monoclinic niobium oxydichloride (P2/c, monoclinic) by r²SCAN → energy of formation -2.08 eV/atom; vs experimental value: NbOCl2 (C2): formation enthalpy = -774 kJ/mol, or -2.005 eV/atom (298 K)
tetragonal La$_2$ZrN$_2$S$_2$ (I4/mmm, tetragonal) by r2SCAN+rVV10 → energy of formation -2.19 eV/atom
orthorhombic Hg$_4$SO$_4$ (Fddd, orthorhombic), treated as non-magnetic by r²SCAN → energy of formation -0.69 eV/atom
Rb3K2Fe2F9 (C2/c) by r2SCAN+U → energy of formation -2.82 eV/atom
tetragonal rubidium aluminate (I-42d, tetragonal) by GGA-PBE → energy of formation -2.51 eV/atom
tetragonal ZrAu$_4$ (I4/m, tetragonal) by GGA-PBE → energy of formation -0.44 eV/atom
Y2FeBr2 (R-3m), no spin by r2SCAN+rVV10 → energy of formation -0.80 eV/atom
Li5Sn (Immm) by r²SCAN → energy of formation -0.31 eV/atom
SrAcAsTe (R3m) by r²SCAN → energy of formation -1.86 eV/atom
tetragonal Ti$_2$RuOs$_3$Ge$_2$ (P4/nmm, tetragonal) by r²SCAN → energy of formation -0.51 eV/atom
hexagonal SrAlBO$_4$ (P6$_3$, hexagonal) by r²SCAN → energy of formation -3.09 eV/atom
hexagonal YNi$_2$ZnAl$_6$ (P6/mmm, hexagonal) by r²SCAN → energy of formation -0.35 eV/atom